Computed values

lead ruthenium phosphide (PbRuP2) (R3m), at a pressure of 8 GPa by DFT (PBEsol) => DOS near EF (about ±0.2 eV) 0.564 states/eV per atom, mean magnitude of the group velocity on the Fermi surface 4.646 10⁵ m/s
niobium sulfide (NbS2), nanosheet by DFT (PBE) => mean distance to the closest neighbouring atom 2.483 Å, distance between the outermost atomic planes 3.076 Å, length of lattice vector a 3.376 Å, average distance from the Nb site to its 6 nearest neighbors 2.483 Å
HfSn2 (P6222), -1.2% biaxial strain in the (0001) plane by DFT (r2SCAN) => strain along the (0001) plane normal 0.358 %
titanium bismuth iron oxide (TiBiFe2O6) (R3) by PET-OMat-S (machine-learned potential) (remark: not the ground state) => V/N 12 Å³ per atom
ordered Al0.75In0.25P (P-43m), uniaxially strained by -1% along [001] by DFT (PBEsol) => strain-induced change in total energy 0.521 meV per atom, stress along the uniaxial loading direction (positive for tension) -0.732 GPa
barium chromium molybdenum oxide (BaCr2Mo2O11) (R-3m) by PBE+U => net magnetic moment μ 0.0 μ_B/atom
ordered W0.5Mo0.5N (R3), +2.4% biaxial strain parallel to (11-20) by DFT (PBEsol) => DOS near EF (about ±0.4 eV) 0.486 states/eV per atom, average in-plane normal stress (+ tensile, − compressive) 17.66 GPa
intermetallic Y3Pd4FeSn5 (C2/m) by DFT (PBE) => V/N 21 Å³ per atom